First-principles data

We ran SCAN on Ca<sub>3</sub>Ge<sub>2</sub>Hg<sub>2</sub>Sr in P-4m2 and found that its atomic volume is 26 Å³/atom.

When As<sub>2</sub>LuO<sub>8</sub>Sc in I-4m2 is calculated with DFT-PBEsol, the C33 is 348.1 GPa, the C44 is 74.97 GPa, the Voigt-Reuss-Hill Poisson ratio ν<sub>VRH</sub> is 0.303, the v<sub>L</sub> (polycrystal) is 6.460 km/s, the transverse sound velocity v<sub>t</sub> of the polycrystalline aggregate is 3.437 km/s and the θ<sub>D</sub>^el is 498.8 K.

We ran DFT-r2SCAN on CsF<sub>6</sub>Rb<sub>2</sub>Sb in R3 and found that its theoretical density is 4.158 g cm⁻³, its mean NN distance is 2.350 Å, its lattice parameter along the a axis is 6.901 Å, its lattice constant c is 15.68 Å, its avg. distance from Rb to its 6 NNs is 2.837 Å and its avg. distance from Cs to its 6 NNs is 3.007 Å.

When AuCuK<sub>2</sub>S<sub>2</sub> in C2/m is calculated with DFT-r2SCAN, the heat of formation is -0.9 eV atom⁻¹.

We ran MN15-L on Y2O2Te in I4/mmm and found that its calculated band-gap energy is 1.2 eV.

When CaLaCuGa in F-43m is calculated with PET-MAD-S 1.6 (machine-learned potential), the atomic volume is 24 Å³/atom.

We ran DFT-PBEsol on Ag2ScAlO4 in P-3m1 (1 + 1 superlattice) and found that its atomic volume is 12 Å³/atom.

We ran DFT (LDA) on Cd<sub>4</sub>SSe<sub>3</sub> in Pmmm (remark: doubtful: it includes the strain energy of another functional's geometry) and found that its heat of formation is -0.5 eV atom⁻¹.

We ran DFT-HSE06 on Ta3Cr in P4/mmm (-1% biaxial strain in the (100) plane) (remark: without LO-TO splitting) and found that its ω<sub>max</sub>(Γ) is 276 1/cm.

When WNi3 in Pm-3n is calculated with r2SCAN-L, the density of states within about 0.2 eV of the Fermi energy is 0.270 states/eV per atom.

When ZrHfN2 in R-3m is calculated with SCAN+rVV10, the density of states within about 0.2 eV of the Fermi energy is 0.301 states/eV per atom and the average band velocity magnitude at E<sub>F</sub> is 8.555 10⁵ m/s.

When CGe<sub>3</sub>Si<sub>6</sub> in Cm ([001] axis strained uniaxially by +1.5%) is calculated with DFT-PBEsol, the minimum optical phonon frequency ω<sub>min</sub> at the Γ point (imaginary modes negative) is 92.50 1/cm.

We ran PET-OMat-S (machine-learned potential) on As<sub>3</sub>In<sub>6</sub>PSb<sub>2</sub> in P-4m2 and found that its minimum optical phonon frequency ω<sub>min</sub> at the Γ point (imaginary modes negative) is 31.81 1/cm, its lattice thermal conductivity at 300 K, averaged over x, y and z is 8.843 W/mK, its lattice thermal conductivity κ<sub>⊥</sub> (normal to c) at 300 K is 9.645 W/mK, its c-axis κ<sub>lat</sub> at 300 K is 7.238 W/mK and its mean κ<sub>lat</sub> of the monoisotopic crystal at T = 300 K is 8.864 W/mK.

When PbS<sub>2</sub>Se<sub>2</sub>Zn<sub>3</sub> in Pm is calculated with DFT (LDA), the minimum optical phonon frequency ω<sub>min</sub> at the Γ point (imaginary modes negative) is 31.02 1/cm.

When NaLa2CsTe4 in P2/m (on the lattice of NaLa2TlTe4) is calculated with DFT-HSE06, the calculated lowest direct band-gap energy E<sub>dir</sub> is 2.058 eV.

When InBSb2 in P-4m2 (+2% uniaxial strain along [100], other dimensions held) is calculated with PET-OMat-S (machine-learned potential) (remark: without LO-TO splitting), the ω<sub>max</sub>(Γ) is 472 1/cm.